Computed values

At the DFT-LDA level, a Ni<sub>8</sub>P(0 1 0) slab [Cmmm] shows a work function of 5.41 eV. According to DFT-LDA, a HgIrZr(0 2 1) slab [Cmcm] has a work function of 4.47 eV.